First-principles data

IrCu in P4/mmm, neutral Cu vacancy, 32-atom cell by r2SCAN → mean outward shift of the defect site's first shell of neighbours -0.043 Å, largest shift of a host atom 0.045 Å
MnWO4 (manganese(II) tungstate) in P2/c, (001)-oriented surface, thickness t = 5.0 Å by PW91 → net moment 0.83 μB per atom
In2ScGa3N6 in Cm by LDA → mean electron mass 0.17 electron masses
vanadium tungsten niobium sulfide (VW2NbS8) in Pmm2 by revTPSS (remark: doubtful: the average over energy may be far from the value at the Fermi level itself, and can even change the other way) → density of states within about 0.4 eV of the Fermi level 0.424 states/eV per atom
Hg2P3Cl(001) slab in C2/c, thickness t = 3.7 Å by PBE (remark: doubtful: it includes the strain energy of another functional's geometry) → surface energy 0.28 J/m²
antifluorite lithium selenide(111) slab in Fm-3m, thickness t = 13.7 Å by PET-MAD-S 1.6 (machine-learned potential) → surface energy 0.35 J/m²
L21 NbRu2Al, Pb dopant on an Al site, sublattice concentration 1/8 by optB88-vdW (remark: doubtful: it includes the strain energy of another functional's geometry) → substitution energy 3.08 eV
barium strontium zirconium oxide (BaSrZr2O6) in Cmmm by r2SCAN → mean electron mass 0.53 electron masses